Calculated properties

PbSi4C5 (R3m); DFT-HSE06; computed band gap E_g: 1.19 eV
Mg2GeSiO6 (R3), under biaxial strain of -3.6% in the (0001) plane; PBE+D3(BJ); computed band gap E_g: 5.32 eV
Ru3Fe3S8 (R-3m); r²SCAN+rVV10; net spin moment: 0.51 Bohr magnetons per atom
ordered Sc0.6In0.4N (R-3m), under biaxial strain of +1.6% in the (0001) plane; DFT-PBEsol; volume: 12.0 A^3/atom
SnSi6C7 (R3m), +2.4% uniaxial strain along [0001]; DFT-PBEsol; E_strained − E_unstrained: 9.426 meV per atom; σ_uniaxial (tensile > 0): 11.28 GPa
SnSiGe8C2 (Cm), under biaxial strain of -1.6% in the (010) plane; GFN1-xTB (tight binding); computed band gap E_g: 0.00 eV
AuAgCd6 (R-3m), on the lattice of AuAgIn6; DFT-PBE; mean nearest-neighbour (NN) spacing: 2.966 Å; average distance from the Cd site to its first coordination shell: 3.208 Å
Hg2Ca2AsSb (P4mm); DFT-PBEsol; density of states within about 0.2 eV of the Fermi energy: 0.180 states/eV per atom